{"formula": "Ag2H6N2IBr", "sg": "Pm, no. 6", "xc": "DFT-r2SCAN", "V/N [Å3/atom]": 15}